Computed values

Within HSE06, GaAl$_4$SbAs$_4$ in Imm2 is found to have a calculated band gap of 1.49 eV.
Within r2SCAN0, AgLiIn2Te4 in I-4 is found to have a calculated band gap of 2.47 eV.
T′-phase La$_2$CuO$_4$ (+5.4% shear, axes [001] and [110]) was studied in PBEsol, where its calculated band gap equals 0.00 eV.
Within DD-r2SCANH, Zr$_2$Pd$_2$InBi in I$\bar{4}$2d is found to have a calculated band gap of 0.64 eV.
Within WC, CaNi3Si2 in P6/mmm (+2% biaxial strain in the (10-10) plane, other dimensions held) is found to have a calculated band gap of 0.00 eV.
Within LDA, TiZr$_3$S$_4$Se$_4$ in P3m1 is found to have a calculated band gap of 0.00 eV.
Cs$_3$In$_3$As$_2$ in R$\bar{3}$m (using the Cs$_3$Li$_3$As$_2$ cell parameters) was studied in HSE06, where its calculated band gap equals 0.00 eV.
Fe$_2$CoPt$_2$Ni$_3$ in Pmmm (under 16 GPa) was studied in PBEsol, where its calculated band gap equals 0.00 eV.
AuSn$_2$Sb$_3$ in Cm (Imm2 configuration) was studied in PBEsol, where its calculated band gap equals 0.00 eV.
Within HSE06+D3, Ge$_2$S$_3$H$_2$ in R$\bar{3}$ (under 3 GPa) is found to have a calculated band gap of 3.21 eV.
Ni$_3$GeSe$_4$ in Amm2 was studied in r2SCAN, where its calculated band gap equals 0.00 eV.
ScPbIO$_6$ in P312 was studied in HSE06, where its calculated band gap equals 3.56 eV.
SrCaFeN2 in C2/m was studied in HSE06, where its calculated band gap equals 2.11 eV.
GaBAs$_2$ in R3m (using the InBAs$_2$ cell parameters) was studied in SCAN (remark: doubtful: the gap is so narrow that the bands may be crossed or inverted), where its calculated band gap equals 0.14 eV.
Within DD-RSH-CAM, PbSbAsO$_6$ in P312 (using the BaSbAsO$_6$ cell parameters) is found to have a calculated band gap of 4.84 eV.
Within B1WC, TlGaSSe in P3m1 is found to have a calculated band gap of 0.95 eV.